monoclinic ordered Hf0.5Ti0.5I4 [No. 3], +1% strain applied along the [100] axis by WC -> computed bandgap energy 0.98 eV
cubic InN, +1% strain applied along the [111] axis by HSEsol -> computed bandgap energy 0.30 eV; vs measured: unstrained InN (zincblende, F-43m): band gap = 0.61 eV (direct)
HgAl2SiO6 [P-3m1] by rSCAN -> computed bandgap energy 0.69 eV
CrFeCoCu [F-43m] by DFT (PBEsol) -> computed bandgap energy 0.00 eV
VWSi4 [Amm2] by DFT (PBE) -> computed bandgap energy 0.00 eV
tetragonal TiN [No. 139] by DFT (PBE) -> computed bandgap energy 0.00 eV; vs measured: TiN (phase not stated): band gap = 0 eV (metallic, no gap)
cubic ordered K2Se0.25S0.75 [No. 221] by r2SCAN meta-GGA -> computed bandgap energy 2.63 eV
cubic ordered Ta0.5Nb0.5W [No. 216] by PW91 -> computed bandgap energy 0.00 eV
rhombohedral ordered CoSi0.25Ge0.75 [No. 146], +2% (0001) biaxial strain, out-of-plane dimension fixed by DFT (PBE) -> computed bandgap energy 0.00 eV
CoPd [P-3m1] by DFT-LDA -> computed bandgap energy 0.00 eV; vs measured: Pd0.5Co0.5 (alloy): band gap = 0 eV (metallic, no gap)
monoclinic BiLaLi2S4 [No. 12] by GW (G0W0@PBEsol) -> computed bandgap energy 2.81 eV
NaMnH3 [Pm-3m], +0.75% biaxial strain in the (111) plane by HSE06 hybrid DFT (remark: not the ground state) -> computed bandgap energy 2.56 eV
monoclinic V2W2S5Te3 [No. 8], +2.4% (100) biaxial strain, out-of-plane dimension fixed by rev-vdW-DF2 -> computed bandgap energy 0.00 eV
La2SSe2, 2D sheet by HSEsol -> computed bandgap energy 3.02 eV
Nb5Si3 [P63/mcm], at 6 GPa by optB88-vdW -> computed bandgap energy 0.00 eV; vs measured: Nb5Si3 (I4/mcm) at ambient pressure: band gap = 0 eV (metallic, no gap)
rhombohedral SbI3, +1% biaxial strain parallel to (0001) by HSE06@PBE -> computed bandgap energy 2.56 eV; vs measured: unstrained SbI3 (R-3): band gap = 2.3 eV